1. TbZn2 (space group Imma): r²SCAN abs. cross section per particle volume (small sphere in water, 400–700 nm) 24 μm²/μm³, abs. cross section per particle volume (small sphere in water, 700–1350 nm) 6.0 μm²/μm³
2. C15H22O2 (space group P21): r2SCAN+rVV10 energy above the convex hull 118 meV/atom, E_coh per atom 4.62 eV/atom, ρ 1.25 g/cm^3
3. quaternary Heusler MnCoNiSn (space group F-43m): r²SCAN interband part of Im ε(ω) at a photon energy of 3 eV 14, interband part of Im ε(ω) at a photon energy of 5 eV 7.2
4. Sc2Mg3Pt4 (space group C2/m): r²SCAN interband part of Im ε(ω) at a photon energy of 0.5 eV 66, interband part of Im ε(ω) at a photon energy of 0.75 eV 59, interband part of Im ε(ω) at a photon energy of 1 eV 53, interband part of Im ε(ω) at a photon energy of 1.25 eV 45, interband part of Im ε(ω) at a photon energy of 1.5 eV 25, interband part of Im ε(ω) at a photon energy of 2 eV 14
5. Na3Eu3Bi2Sb (space group P-62m): r2SCAN+rVV10 occupied Bi 6p band center relative to the valence band maximum -2.05 eV, 5s orbital population per Sb atom (occupied states) 1.6, occupied Sb 5s band center relative to the valence band maximum -9.08 eV, 5p orbital population per Sb atom (occupied states) 4.3, occupied Sb 5p band center relative to the valence band maximum -2.15 eV
6. thortveitite-type Ni2As2O7: r2SCAN+U As–O nearest-neighbor distance 1.68 Å, Ni–O nearest-neighbor distance 2.07 Å
7. MgMn10N8 (space group C2/m): r²SCAN Mn–N nearest-neighbor distance 1.97 Å, Mg–N nearest-neighbor distance 2.12 Å
8. Na2SO4 (space group Pnma): r²SCAN splitting of the top two valence bands 0.00 eV